Calculated properties

HSE06 hybrid DFT run on tetragonal MgMnCoPt in No. 111 finished: total magnetic moment per atom = 1.5 μB/atom
TASK run on cubic Cs2CuIrI6 in No. 225 finished: hole effective mass (harmonic mean over directions) = 2.194 mₑ
DFT (PBEsol) run on tetragonal TiFe2AlO6 in No. 123 (remark: doubtful) finished: enthalpy of formation = -1.2 eV/atom
r2SCAN+D3(BJ) run on TiTa2VS8 in P2/m finished: Ti-site bond length averaged over the 6 nearest neighbours = 2.429 angstrom